DFT results

DFT-LDA gives TaCoNi2 (I-4m2) a calculated bandgap of 0.00 eV.

HSE06 hybrid DFT predicts that the (100) surface of SrNi4In2 (I4/mcm) (7.8 Å film) has a calculated bandgap of 0.00 eV.